DFT results

* Bi3LiO8 [C2/m]: mBEEF density of states within about 0.4 eV of the Fermi energy 0.119 states/eV per atom